Computed values

HSEsol gives a (100)-oriented surface of AgAlMg₂Se₄ in I4̄2m (t_film = 14.9 Å) an electron affinity (EA) of 4.6 eV.

r²SCAN+SOC gives the (110) surface of V2Pt3 in I4/mmm (7.6 Å film) (remark: doubtful: it includes the strain energy of another functional's geometry) a surface energy σ of 2.7 J/m^2.

DFT (PBEsol) gives a (112̄0)-oriented surface of Mo₄NbRu₂Ti in R3̄m (t_film = 11.0 Å) a work function φ of 4.6 eV.

HISS gives the (010) surface of Mg2Cd2STe3 in Cm (6.7 Å film) (remark: doubtful: it includes the strain energy of another functional's geometry) a surface energy σ of 0.4 J/m^2.